Simulation summary

compound	symmetry	system	theory	remark	result
bare NiAl (110) substrate	-	surface Al atom (bonded to 6 Ni and 4 Al, and to Cl of the adsorbate; level with the adsorbate-free surface's top heavy atom; one of 2 alike) beside reacted SiMe2Cl2 (split into C2H6ClSi (on Al and Ni) and Cl (on Al and Ni)), areal coverage of 1.08 per square nanometer	r²SCAN ΔSCF on r²SCAN+rVV10 geometries	its lab check passed, but had no case like this; its calibration, in a metal, may not carry over; other products may be lower	Al 2p3/2 BE (vs. E_F, one-point calibration to experiment) 72.91 eV
diamond (carbon)	-	V_C-mediated As_C diffusion, path: the lowest for long-range travel, charge -1	r²SCAN	depends on the cell's size; a rival form or path lies close; this method missed its lab check	migration volume ΔV_m = ∂E_m/∂P 4.9 Å3; lowest slope of migration energy vs. tensile biaxial strain in the (001) plane among hop orientations -438 meV/%; dE_m/dε for in-plane biaxial strain, (001) plane (ε > 0 in tension, max. over orientations) 144 meV/%; smallest signed change in migration barrier per unit tensile strain over all orientations, uniaxial stress along [110] -289 meV/%; maximum strain derivative of the migration barrier over orientations, uniaxial stress along [110] (tensile strain positive) 337 meV/%
the reaction SiHI3* → SiHI2* + I* on Co/Si-terminated CoSi(100)	-	-	rev-vdW-DF2	this method missed its lab check; the barrier may be too low, as DFT didn't follow the whole path; it probably has a faster way to split	transition-state energy relative to the gas-phase reactant -2.59 eV
the reaction NbI5* + Si* → NbI4* + SiI* on Si-terminated NbSi2(10-12)	-	-	optB88-vdW//rev-vdW-DF2	the same calculation in rev-vdW-DF2 missed its lab check; only an estimate, as no saddle converged	activation energy relative to the separately adsorbed reactants 0.60 eV
TiN(001)/P4mm-BaTiO₃(001)/TiN(001) capacitor under short-circuit boundary conditions	-	17 cation planes thick, ending in TiO2, rock-salt TiN strained to fit the film, abrupt single-domain model, planes counted from the interface that the polarization points away from	r²SCAN+rVV10	not checked against measurements; the electrode is strained by up to 6.1%	average atoms-in-molecules (AIM) charge per cation in cation layer 7 2.29 e; average atoms-in-molecules (AIM) charge per cation in cation layer 8 1.56 e; average atoms-in-molecules (AIM) charge per cation in cation layer 9 2.29 e; average atoms-in-molecules (AIM) charge per cation in cation layer 10 1.56 e; average atoms-in-molecules (AIM) charge per cation in cation layer 11 2.29 e; average atoms-in-molecules (AIM) charge per cation in cation layer 12 1.56 e
polar orthorhombic (Pca21) Hf0.5Zr0.5O2 with Al on 12.5% of the cation sites, Ti on 6.25% of the cation sites and compensating vacancies on 3.12% of the O sites	-	stress-free, one quasi-random Hf13Zr13Al4Ti2O62 cell, single domain, axis 1 the long one and 3 along the polarization as counted from fluorite	HSE06	not checked against measurements; the polar phase is strongly distorted; a more distorted form of the stress-free polar phase is lower	piezoelectric tensor element e33 -2.57 C/m2; piezoelectric tensor element e31 -2.97 C/m2; piezoelectric tensor element e32 -1.48 C/m2; piezoelectric tensor element e15 -0.52 C/m2; piezoelectric tensor element e24 0.18 C/m2
TiO₂:Mg (rutile, 1 Mg_Ti + 1 V_O in 8 f.u.)	-	lowest-energy arrangement considered, +2% biaxial epitaxial strain, (001) film, space group Cm, No. 8, ideal rutile axes ordered a ≤ b	LDA	the same calculation in r2SCAN+rVV10 missed its lab check; functionals disagree on whether it's polar; r2SCAN+rVV10 missed a lab check of how strain shifts anatase's soft mode; undoped rutile TiO2 comes out much too soft	soft phonon frequency for polarization along a 82 cm-1; soft-mode frequency ω_s in the b direction 82 cm-1; soft phonon frequency for polarization along c 98 cm-1; soft-mode fraction of the ionic dielectric constant along a 0.21; fractional soft-mode contribution to ε_ion along b 0.21; relative weight of the soft mode in the phonon part of the permittivity (E ∥ c) 0.14
zirconia	Pca2₁, no. 29	W_Zr center	DD-RSH-CAM	spin-orbit coupling matters here, and is left out; less sure for a partly filled d or f shell	double donor level (+2/+1) above E_v 3.67 eV; double donor level (+2/+1) below E_c 2.80 eV; donor level (+1/0) above E_v 3.92 eV; donor level (+1/0) below E_c 2.55 eV; acceptor level (0/-1) above E_v 5.13 eV; acceptor level (0/-1) below E_c 1.33 eV